First-principles data

rev-vdW-DF2 gives Mo(CH3C(CH2)(CH3)N)((CH3)3CN)(N(CH3)2)2 adsorbed on Mo(111) a shortest bond from adsorbate Mo to surface Mo of 2.69 Å, a shortest C-Mo distance (adsorbate C, surface Mo) of 2.17 Å, a shortest N-Mo distance (adsorbate N, surface Mo) of 2.10 Å, a shortest H-Mo distance (adsorbate H, surface Mo) of 2.14 Å, a longest C–C bond in the adsorbed species of 1.56 Å and a longest intra-adsorbate Mo-N bond length of 2.43 Å.
rev-vdW-DF2 predicts that Mo(NH2)F4 bound to the (001) face of β-Mo2N terminated by both molybdenum and nitrogen has a shortest bond from adsorbate Mo to surface Mo of 2.80 Å, a shortest F-Mo distance (adsorbate F, surface Mo) of 2.07 Å, a shortest N-Mo distance (adsorbate N, surface Mo) of 2.13 Å, a longest intra-adsorbate Mo-F bond length of 2.09 Å, a d_Mo–N of the adsorbed species of 2.08 Å and a d_N–H of the adsorbed species of 1.03 Å.